Ag2MoO4 (silver molybdenum oxide) (Fd-3m) | RPBE (remark: of the electrons alone, at long wavelengths) | refractive index: 2.15 | birefringence: 0.000
Tl2Hg3S4 (C2/c) | HSEsol | computed least direct gap: 2.40 eV